Calculated properties

[HSE06@PBE] tetragonal CdBaAsF (P4/nmm), on the lattice of BaCdPF: computed smallest direct gap = 1.721 eV
[PBE0@PBE] hexagonal HgSnS2 (P-6m2): computed smallest direct gap = 1.550 eV